Formula	Space group	Functional	Remark	Result
Fm-3m Ag(100) on P21/c ZrO2(110)	-	r²SCAN+rVV10	-	closest atomic contact across the interface 2.39 Å; dipole-induced potential shift at the interface 0.728 eV
Ho on top of BP(110)	-	r²SCAN with HSE06 band edges	this method failed a lab check: a barrier's change between two contacts on one III–V crystal; this method failed a lab check: a barrier's change between two nitrides or other such compounds on Si or Ge; 4f levels left out	n-type barrier height 1.28 eV; p-type barrier height 0.664 eV
cubic ZrO2(110)/CdTe(110)	-	r²SCAN+rVV10	-	work of separation per unit area 0.696 J/m^2; closest atomic contact across the interface 2.12 Å; dipole-induced potential shift at the interface -1.41 eV
Ta(110)/AlN(10-10)	-	r²SCAN+rVV10	this method failed a lab check: work of separation	work of separation per unit area 2.85 J/m^2
ThN(100)/Mo2N(100)	-	r²SCAN+rVV10	-	work of separation per unit area 2.29 J/m^2; closest atomic contact across the interface 2.07 Å; junction contact potential -1.67 eV
Fm-3m NaBr(100) on P-3m1 La2O2S(01-11), fit 2	-	r²SCAN+rVV10 with HSE06 band edges	-	band offset VBM(NaBr) − VBM(La2O2S) -1.16 eV; band offset CBM(NaBr) − CBM(La2O2S) 0.0969 eV
NaHF2(01-12)/Sc2O3(110)	-	r²SCAN+rVV10	-	work of separation per unit area 1.12 J/m^2; closest atomic contact across the interface 2.10 Å; dipole-induced potential shift at the interface -0.562 eV
orthorhombic KBeAs	Pnma	DFT (r2SCAN)	-	density 2.79 g/cm3; energy relative to the most stable decomposition products -105 meV per atom; cohesion energy 3.07 eV atom⁻¹